## Gd2Co7-type Pr₂Ni₇
r2SCAN results
remark: metallic, and in good metals electrons carry most of the heat
K/G: 2.58
speed of longitudinal sound waves: 4.86 km/s
vt: 2.46 km/s
mean sound velocity vm: 2.76 km/s
Debye temperature (ΘD): 336 K
minimum phonon thermal conductivity: 0.91 W m⁻¹ K⁻¹

## TiMo3Fe8 (P3m1)
r2SCAN results
remark: metallic, and in good metals electrons carry most of the heat
K/G: 1.76
speed of longitudinal sound waves: 6.23 km/s
vt: 3.55 km/s
mean sound velocity vm: 3.94 km/s
Debye temperature (ΘD): 498 K
minimum phonon thermal conductivity: 1.3 W m⁻¹ K⁻¹

## alpha-eucryptite (LiAlSiO₄)
r2SCAN results
K/G: 1.95
speed of longitudinal sound waves: 7.90 km/s
vt: 4.36 km/s
mean sound velocity vm: 4.86 km/s
Debye temperature (ΘD): 646 K
minimum phonon thermal conductivity: 1.8 W m⁻¹ K⁻¹

## SmCo₄B (#191)
r2SCAN results
remark: metallic, and in good metals electrons carry most of the heat
K/G: 2.17
speed of longitudinal sound waves: 5.46 km/s
vt: 2.92 km/s
mean sound velocity vm: 3.26 km/s
Debye temperature (ΘD): 418 K
minimum phonon thermal conductivity: 1.2 W m⁻¹ K⁻¹

## Y₂IrAu (#123)
r2SCAN results
remark: metallic, and in good metals electrons carry most of the heat
K/G: 3.27
speed of longitudinal sound waves: 3.78 km/s
vt: 1.76 km/s
mean sound velocity vm: 1.98 km/s
Debye temperature (ΘD): 212 K
minimum phonon thermal conductivity: 0.53 W m⁻¹ K⁻¹

## Ni₃OF₅ (#31)
r2SCAN+U results
K/G: 2.76
speed of longitudinal sound waves: 6.12 km/s
vt: 3.02 km/s
mean sound velocity vm: 3.39 km/s
Debye temperature (ΘD): 454 K
minimum phonon thermal conductivity: 1.4 W m⁻¹ K⁻¹

## AgGeSbO₅ (#15)
r2SCAN results
K/G: 2.71
speed of longitudinal sound waves: 5.29 km/s
vt: 2.63 km/s
mean sound velocity vm: 2.95 km/s
Debye temperature (ΘD): 376 K
minimum phonon thermal conductivity: 1.1 W m⁻¹ K⁻¹

## Fr₂PbI₂Cl₂ (#139)
r2SCAN+rVV10 results
K/G: 2.80
speed of longitudinal sound waves: 2.20 km/s
vt: 1.08 km/s
mean sound velocity vm: 1.21 km/s
Debye temperature (ΘD): 102 K
minimum phonon thermal conductivity: 0.19 W m⁻¹ K⁻¹

## Sr₂IrBiN (#123)
r2SCAN+rVV10 results
remark: metallic, and in good metals electrons carry most of the heat
K/G: 2.41
speed of longitudinal sound waves: 3.67 km/s
vt: 1.90 km/s
mean sound velocity vm: 2.12 km/s
Debye temperature (ΘD): 218 K
minimum phonon thermal conductivity: 0.49 W m⁻¹ K⁻¹

## Pd₄Zn₃Si (#139)
r2SCAN results
remark: metallic, and in good metals electrons carry most of the heat
K/G: 5.32
speed of longitudinal sound waves: 4.60 km/s
vt: 1.78 km/s
mean sound velocity vm: 2.02 km/s
Debye temperature (ΘD): 251 K
minimum phonon thermal conductivity: 0.79 W m⁻¹ K⁻¹

## HfCuSn₂ (#129)
r2SCAN results
remark: metallic, and in good metals electrons carry most of the heat
K/G: 2.46
speed of longitudinal sound waves: 4.01 km/s
vt: 2.06 km/s
mean sound velocity vm: 2.31 km/s
Debye temperature (ΘD): 254 K
minimum phonon thermal conductivity: 0.62 W m⁻¹ K⁻¹

## Ba₂Mg(BO₃)₂ (#166)
r2SCAN results
K/G: 3.66
speed of longitudinal sound waves: 5.15 km/s
vt: 2.31 km/s
mean sound velocity vm: 2.60 km/s
Debye temperature (ΘD): 334 K
minimum phonon thermal conductivity: 1.0 W m⁻¹ K⁻¹